{"compound": "gas-phase dissociation AlMe(NH2) → Al(NH2) + CH3", "method": "PBE0-D3(BJ)//ωB97X-D3(BJ)", "remark": "not checked against measurements", "bond dissociation energy at 0 K [eV]": 1.76}
{"compound": "the gas-phase dissociation PBr3 → PBr2 + Br", "method": "r2SCAN-D4//ωB97X-D3(BJ)", "remark": "not checked against measurements", "bond dissociation energy at 0 K [eV]": 2.57}